- GaN(0001) with 75 % Cl coverage relative to top-layer Ga, top Ga atom (originally bonded to 3 N and 2 Cl) carrying 2 Me2amd (the surface has 2 Cl fewer; Me2amd = N,N'-dimethylacetamidinate), 1.05 nm² cell: r2SCAN+rVV10 (remark: a state may be metastable; the polar slab has an unscreened field) Bader charge of the Ga atom 1.78 e, total Bader charge of the ligands -0.94 e, outward displacement of the Ga atom 3.34 Å, length of the Ga atom's shortest bond to the surface 2.42 Å, number of the Ga atom's remaining bonds to the surface 2